Computed values

[BEEF-vdW] MgHg₂Te₃ (Imm2), Ga dopant on a Mg site (Ga(Mg)), substitution level 1/5: calculated highest occupied to lowest unoccupied eigenvalue gap = 0.000 eV
[LDA] ZnTe (P6422), Hg substituting for Zn, 1 in 12: calculated highest occupied to lowest unoccupied eigenvalue gap = 0.050 eV, calculated maximum bandgap in the neighbourhood of the Fermi energy = 0.374 eV; vs experimental value: undoped ZnTe (cubic, F-43m): band gap 2.25 eV (300 K)
[PBEsol] GaAl₃AsSb₃ (Amm2): calculated highest occupied to lowest unoccupied eigenvalue gap = 0.000 eV
[r²SCAN] In3Al2As2Sb3 (Cm), Hg substituting for Al (site 2 of 2), 1 in 6: calculated highest occupied to lowest unoccupied eigenvalue gap = 0.000 eV
[DD-RSH-CAM] kyanite (Al2SiO5) (P-1), Bi substituting for Si (site 1 of 2), 1 in 4: calculated highest occupied to lowest unoccupied eigenvalue gap = 3.447 eV, total magnetic moment per cell = 1 Bohr magnetons, highest spin moment of any atom = 0.298 Bohr magnetons
[PBEsol] wadsleyite (Mg₂SiO₄), Fe dopant on a Mg site (Fe(Mg)) (site 2 of 3), substitution level 1/16: calculated highest occupied to lowest unoccupied eigenvalue gap = 0.397 eV
[r²SCAN] BaRuO4 (P21/c), N substituting for O (site 4 of 4), 1 in 16: calculated highest occupied to lowest unoccupied eigenvalue gap = 0.424 eV
[HSE06] Ruddlesden-Popper Ba₂SnO₄, Sc dopant on a Ba site (Sc(Ba)), substitution level 1/10 (remark: doubtful: a missing or small moment may come from starting with too little spin, or none): calculated highest occupied to lowest unoccupied eigenvalue gap = 0.000 eV
[HSE06] Pb3Sn2S5 (C2/m), P substituting for S (next to 6 Pb), 1 in 15: calculated highest occupied to lowest unoccupied eigenvalue gap = 0.000 eV
[LDA] AlB₃As₄ (R3m), Te dopant on an As site (Te(As)) (site 4 of 4), substitution level 1/16: calculated highest occupied to lowest unoccupied eigenvalue gap = 0.000 eV
[BEEF-vdW] KTlTe₅ (Cm), Pb dopant on a Tl site (Pb(Tl)), substitution level 1/4: calculated highest occupied to lowest unoccupied eigenvalue gap = 0.000 eV
[r²SCAN] In₂S₃ (R3̄c), Ru dopant on an In site (Ru(In)), substitution level 1/12: calculated highest occupied to lowest unoccupied eigenvalue gap = 0.000 eV